revPBE run on scheelite ZrGeO₄ (remark: doubtful) finished: orientationally averaged effective hole mass (harmonic average) = 1.592 m_e
DFT (r2SCAN) run on CrF2 (space group P21/c) (remark: doubtful) finished: orientationally averaged effective hole mass (harmonic average) = 6.035 m_e
DFT (r2SCAN) run on Al₂LaScO₆ (space group No. 164) finished: orientationally averaged effective hole mass (harmonic average) = 1.740 m_e
DFT (r2SCAN) run on ordered Ge₀.₂₅Si₀.₇₅O₂ (space group No. 10) finished: orientationally averaged effective hole mass (harmonic average) = 1.258 m_e
DFT (PBE) run on Ga₃ScO₆ (space group No. 8) (remark: doubtful) finished: orientationally averaged effective hole mass (harmonic average) = 1.087 m_e
DFT (PBE) run on ordered Mg₀.₅Zn₀.₅O (space group No. 160), at 6 GPa finished: orientationally averaged effective hole mass (harmonic average) = 0.776 m_e
PW91 run on Li2Si2O5 (space group Ccc2) (remark: doubtful) finished: orientationally averaged effective hole mass (harmonic average) = 3.777 m_e
vdW-DF2 run on ordered ScTa₀.₅Nb₀.₅O₄ (space group No. 82) finished: orientationally averaged effective hole mass (harmonic average) = 1.780 m_e